Computed values

## ruthenium aluminide [Pm-3m, #221], strained along the (111) plane normal, no lateral cell relaxation
RPBE results
remark: past the first instability in r2SCAN
true stress σ at a tensile strain of 36%: 28.3 GPa
true stress σ at a tensile strain of 39%: 28.1 GPa
true stress σ at a tensile strain of 42%: 28.0 GPa
true stress σ at a tensile strain of 45%: 27.8 GPa
true stress σ at a tensile strain of 48%: 27.6 GPa

## tungsten disilicide [I4/mmm, #139], C11b, uniaxial tension along [100] superimposed on a constant 4 GPa hydrostatic pressure, remaining stresses relaxed, stress and strain zeroed at the hydrostatic state
DFT (PBEsol) results
remark: past the first instability in r2SCAN
true stress σ at a tensile strain of 14.2%: 38.0 GPa
true stress σ at a tensile strain of 15%: 37.9 GPa
true stress σ at a tensile strain of 15.6%: 37.1 GPa
true stress σ at a tensile strain of 16.2%: 35.7 GPa
true stress σ at a tensile strain of 17.5%: 32.8 GPa

## indium phosphide [F-43m, #216], [110] tensile deformation with full transverse and shear relaxation
DFT (PBEsol) results
true stress σ at a tensile strain of 15%: 9.22 GPa
true stress σ at a tensile strain of 17.5%: 9.95 GPa
true stress σ at a tensile strain of 20%: 10.3 GPa
true stress σ at a tensile strain of 21.2%: 10.2 GPa
true stress σ at a tensile strain of 22.5%: 9.76 GPa

## niobium [Im-3m, #229], [110] tensile deformation with full transverse and shear relaxation
r2SCAN meta-GGA results
true stress σ at a tensile strain of 1%: 0.42 GPa
true stress σ at a tensile strain of 1.75%: 0.70 GPa
true stress σ at a tensile strain of 2.5%: 0.71 GPa

## boron nitride [F-43m, #216], [100] tensile deformation with full transverse and shear relaxation
r2SCAN meta-GGA results
remark: past the first instability in r2SCAN
true stress σ at a tensile strain of 42.5%: 189.8 GPa
true stress σ at a tensile strain of 45%: 189.8 GPa
true stress σ at a tensile strain of 47.5%: 188.6 GPa
true stress σ at a tensile strain of 50%: 186.3 GPa
true stress σ at a tensile strain of 52.5%: 182.3 GPa

## titanium disilicide [Fddd, #70], C54 crystal, b axis shortest and c longest, stretched parallel to [110], all but the axial stress relaxed
RPBE results
true stress σ at a tensile strain of 1%: 2.60 GPa
true stress σ at a tensile strain of 2.5%: 6.20 GPa
true stress σ at a tensile strain of 5%: 11.3 GPa
true stress σ at a tensile strain of 7.5%: 15.4 GPa
true stress σ at a tensile strain of 10%: 18.3 GPa
true stress σ at a tensile strain of 12.5%: 20.3 GPa

## Ta [Im-3m], in tension along [110], other stresses relaxed
RPBE results
remark: past the first instability in r2SCAN
true stress σ at a tensile strain of 25%: 29.3 GPa
true stress σ at a tensile strain of 27.5%: 30.5 GPa
true stress σ at a tensile strain of 30%: 31.3 GPa
true stress σ at a tensile strain of 32.5%: 31.8 GPa
true stress σ at a tensile strain of 35%: 31.9 GPa
true stress σ at a tensile strain of 37.5%: 31.7 GPa

## gallium arsenide [F-43m, #216], relaxed [100] tensile loading at a fixed hydrostatic pressure of 4 GPa, with the pressurized crystal as the stress and strain reference
RPBE results
true stress σ at a tensile strain of 1%: 0.76 GPa
true stress σ at a tensile strain of 2.5%: 1.99 GPa
true stress σ at a tensile strain of 5%: 4.11 GPa
true stress σ at a tensile strain of 7.5%: 6.26 GPa
true stress σ at a tensile strain of 10%: 8.47 GPa
true stress σ at a tensile strain of 12.5%: 10.6 GPa